r²SCAN+U predicts that Rb3Li2Mn3O8 (C2/m, monoclinic) (remark: the magnetic order is undecided) has a magnetic moment per atom of 0.1 μB per atom.
GGA-PBE gives EuMg2N2 (P-3m1) a maximum local magnetic moment of 6.63 Bohr magnetons, a saturation magnetization of 1.16 T, a magnitude of the spin polarization at the Fermi level of 100 % and an energy by which FM order is favored over the best competing order of 2 meV per magnetic atom.